Simulation summary

Task: estimate the r²SCAN result for Al3Ca2Ge (R-3m).
Answer: colour CIELAB (L*) 81, colour CIELAB (a*) 1, colour CIELAB (b*) 4 and colour CIELAB (C*) 4